binary-encounter-Bethe (BEB) theory on Hartree-Fock orbitals with an ωB97M-V threshold gives gaseous Ga(OH2) (name: aquagallium) (remark: this method missed its lab check) a peak total electron-impact ionisation cross-section of 7.07 Å².
binary-encounter-Bethe (BEB) theory on G0W0 levels//ωB97X-D3(BJ) gives gaseous TiF4(py) (name: tetrafluoro(pyridine)titanium) (remark: not checked against measurements) a peak total electron-impact ionisation cross-section of 20.1 Å² and an incident electron energy at maximum ionization cross section of 94 eV.
binary-encounter-Bethe (BEB) theory on G0W0 levels//ωB97X-D3(BJ) predicts that gaseous ZrCl3(OtBu) (name: (tert-butoxo)trichlorozirconium) (remark: not checked against measurements) has a peak total electron-impact ionisation cross-section of 27.0 Å² and an incident electron energy at maximum ionization cross section of 74 eV.
binary-encounter-Bethe (BEB) theory on G0W0 levels//ωB97X-D3(BJ) predicts that gaseous ZnH(OH) (name: hydrido(hydroxo)zinc) (remark: this method missed its lab check) has a peak total electron-impact ionisation cross-section of 5.51 Å².